Crystal & Symmetry & System & Functional & Calculated widest gap near the Fermi level [eV] & Calculated gap between filled and empty levels [eV] & observed \\
\hline
BiAsSe3 & R3m & Sb incorporated on the As sublattice, 1 in 7 & rVV10 & 0.328 & 0.328 & - \\
CuAu-ordered CuInS2 & P-4m2 & O substituting for S, 1 in 16 & HSE06 & 1.026 & 1.026 & undoped CuInS2 (chalcopyrite): band gap = 1.5 eV (direct, rounded value) \\